Calculated properties

formula, space group, system, method, remark, result
bixbyite indium(III) oxide, Ia-3, "N_O-V_In associate, on In bonded to 6 O at 2.19 Å on average, magnetization 1 μB per cell at charge +1 and 2 μB per cell at charge 0, not the lowest-energy form at charge +1", HISS, "one charge is never the lowest (negative U); the host also self-traps holes; from an extrapolated curve; such barriers missed their lab check, and real ones can be far lower", "classical hole trapping barrier from configuration-coordinate potential energy curves, defect charge 0 before capture 0.07 eV"
gas-phase dissociative ionization e⁻ + GeH(NMe2)2 → Ge(NMe2)2 + H⁺ + 2 e⁻, -, -, CCSD(T)//ωB97X-D3(BJ), not checked against measurements, 0 K thermochemical limit for the reaction 14.88 eV
amorphous ternary oxide containing indium and gallium in a mole ratio of 1 to 5, -, "Ga atom (with a share of the trapped electrons; neighbours O at 1.93, 1.94 and 2.00 Å; nearest metal Ga at 2.41 Å; 2.58 Å from the defect) at interstitial H (charge -1; as a hydroxyl; nearest metals Ga at 2.3 Å, Ga at 2.5 Å, Ga at 2.6 Å, Ga at 2.7 Å and Ga at 2.9 Å)", LAK on r2SCAN geometries, "such values missed their lab check; a learned potential made the glass; metals trap two of the electrons, and in HSE06 such forms are almost never as stable as charge +1; includes a lasting rearrangement of the glass", gallium-71 quadrupolar coupling C_Q -29.1 MHz; η_Q 0.28
reaction Ru(cymene)(tmm)* → Ru(cyclo[C(C(CH3)2)CHCHC(CH3)CHCH])(tmm)* + H* on Ru(0001) precovered with 5.0 O per nm², -, "1.59 nm² cell, cymene: p-cymene, tmm: trimethylenemethane", harmonic transition-state theory on r2SCAN+rVV10//rev-vdW-DF2, "the same calculation in rev-vdW-DF2 missed its lab check on clean surfaces' barriers; may be too fast, as any rise to the separated fragments isn't counted", log10 of the forward rate constant in s⁻¹ at 200 °C 9.3; log10 of the forward rate constant in s⁻¹ at 300 °C 10.0; log10 of the forward rate constant in s⁻¹ at 400 °C 10.5
V_N near the interfaces of Si3N4 on polar-terminated Al0.25Ga0.75N, -, "0.8 Å into the Al0.25Ga0.75N from interface 2, the N face, (000-1), of Al0.25Ga0.75N against Si3N4, total charge +2, reaction: H in the N vacancy → the vacancy + H on a nearby anion", hybrid DFT (HSE06), one path at one site in one model; not checked against measurements, E_a (forward) 1.90 eV; reverse barrier 3.44 eV; energy of reaction (final minus initial state) -1.54 eV
O vacancy near the interface of orthorhombic HfO2(100) on amorphous Al2O3, -, "3-coordinated site (all Al) in amorphous Al2O3, 1.3 Å away from interface 1", TASK, one site in one model; a metastable level in HSE06; includes a wider rearrangement of the stack; not converged with the cell's size; a lower structure may be missing; the same calculation in HSE06 missed its lab check, ε(+2/+1) − E_VBM (orthorhombic HfO2) 4.06 eV
amorphous In-Ga oxide (In:Ga = 1:2), -, "O atom (bonded to 1 In and 2 Ga; 2.72 Å from the defect) at an O vacancy with one H 2.3 Å away (charge -1; as H on metal; the missing O was bonded to 1 In and 3 Ga; the metals nearest to the vacant site are Ga at 1.6 Å, Ga at 1.7 Å, Ga at 2.3 Å, In at 2.7 Å and Ga at 3.3 Å)", HSE06 on r2SCAN geometries, "such values missed their lab check; a learned potential made the glass; metals trap two of the electrons, and in HSE06 such forms are almost never as stable as charge +1; the sign means little, as η is near 1", oxygen-17 quadrupolar coupling C_Q -4.32 MHz
gaseous WO(SiHClF)F3, -, -, ωB97X-D3(BJ), -, magnitude of the dipole moment 0.90 D
4H-SiC, P63mc, "Si on C's site next to interstitial H, on the hexagonal site of C, net spin 0 μB at charge +1 and 1 μB at charge 0, in a metastable form at charge +1", HISS, one charge is never the lowest (negative U); such values missed their lab check, vertical electron photoionization energy of the defect in charge state 0 2.39 eV; vertical emission energy for radiative hole capture at charge state 0 1.29 eV
clean titanium (0001) surface, -, "ordered monolayer of the phosphonic acid C10H6F17O3P (R-PO(OH)2 → RPO3H* + ½ H2, R = 1H,1H,2H,2H-perfluorodecyl), packing density 3.37 molecules/nm², 1 per supercell", rev-vdW-DF2, "this kind of calculation missed its lab check; r2SCAN+rVV10's magnetism here may be an artefact; such tilts were far too large; a packing with broken molecules is lower, so the layer may not last; without spin, though the layer may be magnetic", chain tilt angle from the surface normal 34 °
otherwise H-covered Ge(001) with a (2×1) reconstruction, -, "reaction PH2* + H* → PH* + H2(g) (elimination from an adsorbed fragment; the group's H leaves with the other site's H) at neighbouring atoms of two dimers in one row (Ge-PH2 and Ge-H), lateral cell area of 2.56 nm²", r2SCAN+rVV10, not checked against measurements; the path's product lies well above the lowest, ΔE_rxn (separated products) 2.03 eV
C-type yttria, -, "Al_Y-V_O associate, charge 0, C1 symmetry, local vibrational mode: the only one found about its light atoms, mostly of atoms other than the defect's Al", DFT (r2SCAN), "its lab check passed, but had no case like this; may lie within the host's longitudinal optical band", harm. freq. 626 cm-1